{"formula": "MgIrIn", "sg": "P42/mmc", "xc": "r2SCAN", "resistivity times mean free path along worst axis [×10⁻¹⁶ Ω m²]": 22.6}
{"formula": "orthorhombic LaCu10Ag", "sg": "Pmmm, No. 47", "xc": "r2SCAN", "resistivity times mean free path along worst axis [×10⁻¹⁶ Ω m²]": 22.2}
{"formula": "Nb2CoIr9", "sg": "P4/mmm", "xc": "r2SCAN", "resistivity times mean free path along worst axis [×10⁻¹⁶ Ω m²]": 26.3}
{"formula": "monoclinic Ti2Ni3Cu2", "sg": "C2/m, No. 12", "xc": "r2SCAN", "resistivity times mean free path along worst axis [×10⁻¹⁶ Ω m²]": 23.5}